{"compound": "Cs2SeOF4", "space_group": "Cmcm", "method": "DFT-HSE06", "theoretical band-gap energy [eV]": 6.7}
{"compound": "CuYSrSe2S", "space_group": "Cmcm", "method": "DFT-HSE06", "theoretical band-gap energy [eV]": 2.0}
{"compound": "K2Fe2CrSe4", "space_group": "C2/m", "method": "DFT-HSE06", "theoretical band-gap energy [eV]": 1.5}
{"compound": "MoTiB3", "space_group": "Cmcm", "method": "DFT-r2SCAN", "theoretical band-gap energy [eV]": 0.0}
{"compound": "VTaCu6S8", "space_group": "P-4m2", "method": "DFT-HSE06", "theoretical band-gap energy [eV]": 2.2}
{"compound": "C4H12FNO4Os", "space_group": "Aem2", "method": "r2SCAN+rVV10", "theoretical band-gap energy [eV]": 3.0}
{"compound": "ordered SnSe1.5S0.5", "space_group": "Pmn2_1", "method": "DFT-HSE06", "theoretical band-gap energy [eV]": 1.2}
{"compound": "PdBa5O", "space_group": "C2/c", "method": "DFT-HSE06", "theoretical band-gap energy [eV]": 0.0}
{"compound": "PuHI2", "space_group": "R3m", "method": "DFT-HSE06", "theoretical band-gap energy [eV]": 2.8}
{"compound": "C7H12N4O3S", "space_group": "P2_1", "method": "DFT-HSE06", "theoretical band-gap energy [eV]": 4.2}
{"compound": "Ir2MgSr3O9", "space_group": "P-3m1", "method": "DFT-HSE06", "theoretical band-gap energy [eV]": 0.0}
{"compound": "LiAsBr4", "space_group": "C2/c", "method": "DFT-HSE06", "theoretical band-gap energy [eV]": 3.3}